Calculated properties

Crystal  System  Functional  Remark  ¹⁷O quadrupolar coupling constant C_Q [MHz]
amorphous phase of InGaZnO₄ (3 K/ps quench)  O atom (bonded to 1 In and 3 Zn at 1.93 to 2.17 Å), defect-free, quenched sample 8  HSE06 on r2SCAN geometries  such values missed their lab check; a learned potential made the glass  -1.85